{"formula": "rhombohedral MgCdAlGa3O8", "sg": "#160", "xc": "MACE-MPA-0 (machine-learned potential)", "shear modulus (Hill average) [GPa]": 65.67, "Young's modulus (Hill average) [GPa]": 173.2, "elastic constant C11 [GPa]": 271.9, "elastic constant C12 [GPa]": 119.0, "elastic constant C13 [GPa]": 92.46, "elastic constant C33 [GPa]": 281.4}
{"formula": "B2 TiRu", "sg": "Pm-3m", "xc": "MACE-MPA-0 (machine-learned potential)", "shear modulus (Hill average) [GPa]": 101.9, "Young's modulus (Hill average) [GPa]": 266.7, "elastic constant C11 [GPa]": 418.4, "elastic constant C12 [GPa]": 138.4, "elastic constant C44 [GPa]": 82.25}
{"formula": "rhombohedral InAl3O6", "sg": "#146", "xc": "SevenNet-0+D3(BJ) (machine-learned potential)", "shear modulus (Hill average) [GPa]": 101.4, "Young's modulus (Hill average) [GPa]": 260.4, "elastic constant C11 [GPa]": 373.8, "elastic constant C12 [GPa]": 155.7, "elastic constant C13 [GPa]": 111.1, "elastic constant C33 [GPa]": 320.8}
{"formula": "monoclinic MgZnO2", "sg": "#8", "xc": "PBEsol", "shear modulus (Hill average) [GPa]": 42.77, "Young's modulus (Hill average) [GPa]": 115.8}
{"formula": "monoclinic HfZr3S2Se6", "sg": "#6", "xc": "SevenNet-0+D3(BJ) (machine-learned potential)", "shear modulus (Hill average) [GPa]": 18.94, "Young's modulus (Hill average) [GPa]": 47.80}
{"formula": "CsHgSb", "sg": "P63/mmc", "xc": "PET-MAD-S 1.6+D3(BJ) (machine-learned potential)", "shear modulus (Hill average) [GPa]": 15.19, "Young's modulus (Hill average) [GPa]": 37.30, "elastic constant C11 [GPa]": 60.55, "elastic constant C12 [GPa]": 22.44, "elastic constant C13 [GPa]": 7.08, "elastic constant C33 [GPa]": 29.90}
{"formula": "tetragonal In2PAs", "sg": "#115", "xc": "LDA", "shear modulus (Hill average) [GPa]": 30.77, "Young's modulus (Hill average) [GPa]": 79.71, "elastic constant C11 [GPa]": 112.9, "elastic constant C12 [GPa]": 30.91, "elastic constant C13 [GPa]": 51.34, "elastic constant C33 [GPa]": 91.08}
{"formula": "YInN2", "sg": "P4/mmm", "xc": "PBEsol", "shear modulus (Hill average) [GPa]": 106.9, "Young's modulus (Hill average) [GPa]": 263.3, "elastic constant C11 [GPa]": 314.6, "elastic constant C12 [GPa]": 78.36, "elastic constant C13 [GPa]": 95.82, "elastic constant C33 [GPa]": 301.2}
{"formula": "tetragonal Si3C", "sg": "#115", "xc": "GFN1-xTB (tight binding)", "shear modulus (Hill average) [GPa]": 67.47, "Young's modulus (Hill average) [GPa]": 172.3, "elastic constant C11 [GPa]": 222.1, "elastic constant C12 [GPa]": 73.06, "elastic constant C13 [GPa]": 94.65, "elastic constant C33 [GPa]": 192.4}
{"formula": "monoclinic Ni5Ge2Si3", "sg": "#12", "xc": "MACE-MPA-0 (machine-learned potential)", "shear modulus (Hill average) [GPa]": 37.41, "Young's modulus (Hill average) [GPa]": 102.7}
{"formula": "Ta3Hf2C5", "sg": "C2/m", "xc": "SevenNet-0 (machine-learned potential)", "shear modulus (Hill average) [GPa]": 134.7, "Young's modulus (Hill average) [GPa]": 351.8, "Poisson's ratio (Hill average)": 0.306, "longitudinal speed of sound in a polycrystal [km/s]": 5.943, "transverse speed of sound in a polycrystal [km/s]": 3.140, "elastic Debye temperature [K]": 460.8}
{"formula": "tetragonal SrMgO2", "sg": "#123", "xc": "MACE-MPA-0 (machine-learned potential)", "shear modulus (Hill average) [GPa]": 70.18, "Young's modulus (Hill average) [GPa]": 171.2, "elastic constant C11 [GPa]": 188.8, "elastic constant C12 [GPa]": 54.54, "elastic constant C13 [GPa]": 55.47, "elastic constant C33 [GPa]": 209.6}
{"formula": "monoclinic InSe", "xc": "PBE+D3(BJ)", "shear modulus (Hill average) [GPa]": 18.69, "Young's modulus (Hill average) [GPa]": 47.23, "energy relative to the P-6m2 structure [meV/atom]": -2.34}
{"formula": "simple cubic Ge", "sg": "Pm-3m", "measured": "Ge (Fd-3m): shear modulus 56.4 GPa (treated as isotropic solid), Young's modulus 130 GPa", "xc": "PBEsol", "remark": "doubtful: the k-mesh, or the interpolation on it, may be too coarse", "shear modulus (Hill average) [GPa]": 26.30, "Young's modulus (Hill average) [GPa]": 71.04, "elastic constant C11 [GPa]": 177.9, "elastic constant C12 [GPa]": 29.92}
{"formula": "RuNiAl2", "sg": "P4/mmm", "xc": "MACE-MPA-0 (machine-learned potential)", "shear modulus (Hill average) [GPa]": 102.1, "Young's modulus (Hill average) [GPa]": 256.7, "elastic constant C11 [GPa]": 311.9, "elastic constant C12 [GPa]": 128.5, "elastic constant C13 [GPa]": 101.2, "elastic constant C33 [GPa]": 299.0}
{"formula": "hexagonal HgS", "sg": "#186", "case": "relaxed from P63mc polymorph 1", "xc": "PBEsol", "shear modulus (Hill average) [GPa]": 15.71, "Young's modulus (Hill average) [GPa]": 43.34, "elastic constant C11 [GPa]": 82.77, "elastic constant C12 [GPa]": 53.06, "elastic constant C13 [GPa]": 43.86, "elastic constant C33 [GPa]": 92.49}
{"formula": "Ag2CuHgAs2S6", "sg": "P1", "xc": "PET-OMat-S (machine-learned potential)", "shear modulus (Hill average) [GPa]": 14.26, "Young's modulus (Hill average) [GPa]": 37.29, "Poisson's ratio (Hill average)": 0.308, "longitudinal speed of sound in a polycrystal [km/s]": 3.178, "transverse speed of sound in a polycrystal [km/s]": 1.675, "elastic Debye temperature [K]": 197.8}
{"formula": "monoclinic HfGe2Si3N8", "sg": "#5", "xc": "PBEsol", "shear modulus (Hill average) [GPa]": 92.53, "Young's modulus (Hill average) [GPa]": 238.0, "Poisson's ratio (Hill average)": 0.286, "longitudinal speed of sound in a polycrystal [km/s]": 7.380, "transverse speed of sound in a polycrystal [km/s]": 4.040}
{"formula": "cubic AgSbO3", "sg": "#227", "xc": "PBE", "shear modulus (Hill average) [GPa]": 61.16, "Young's modulus (Hill average) [GPa]": 157.4, "elastic constant C11 [GPa]": 193.9, "elastic constant C12 [GPa]": 87.88, "elastic constant C44 [GPa]": 67.27, "Poisson's ratio (Hill average)": 0.287}
{"formula": "orthorhombic Al4As3Sb", "sg": "#38", "case": "at the lattice parameters of Ga4As3Sb", "xc": "GFN1-xTB (tight binding)", "shear modulus (Hill average) [GPa]": 23.00, "Young's modulus (Hill average) [GPa]": 56.73, "Poisson's ratio (Hill average)": 0.233, "longitudinal speed of sound in a polycrystal [km/s]": 4.214, "transverse speed of sound in a polycrystal [km/s]": 2.485, "elastic Debye temperature [K]": 279.1}
{"formula": "AlBNAs", "sg": "P-6m2", "xc": "PET-MAD-S 1.6+D3(BJ) (machine-learned potential)", "shear modulus (Hill average) [GPa]": 42.78, "Young's modulus (Hill average) [GPa]": 107.8, "elastic constant C11 [GPa]": 416.4, "elastic constant C12 [GPa]": 151.4, "elastic constant C13 [GPa]": -6.87, "elastic constant C33 [GPa]": 26.71}
{"formula": "rhombohedral Al6MoO12", "sg": "#148", "xc": "PET-OMat-S+D3(BJ) (machine-learned potential)", "shear modulus (Hill average) [GPa]": 113.3, "Young's modulus (Hill average) [GPa]": 290.9, "elastic constant C11 [GPa]": 377.0, "elastic constant C12 [GPa]": 137.4, "elastic constant C13 [GPa]": 162.2, "elastic constant C33 [GPa]": 341.1}
{"formula": "orthorhombic HfZrO4", "sg": "#65", "xc": "SevenNet-l3i5+D3(BJ) (machine-learned potential)", "shear modulus (Hill average) [GPa]": 89.89, "Young's modulus (Hill average) [GPa]": 236.0, "energy relative to the Pmmn structure [meV/atom]": 17.26, "Poisson's ratio (Hill average)": 0.313, "longitudinal speed of sound in a polycrystal [km/s]": 6.779, "transverse speed of sound in a polycrystal [km/s]": 3.537}
{"formula": "zinc-blende AlP", "sg": "#216", "case": "at the lattice parameters of GaP", "xc": "PBE", "shear modulus (Hill average) [GPa]": 46.59, "Young's modulus (Hill average) [GPa]": 116.2, "elastic constant C11 [GPa]": 119.9, "elastic constant C12 [GPa]": 55.15, "elastic constant C44 [GPa]": 59.47}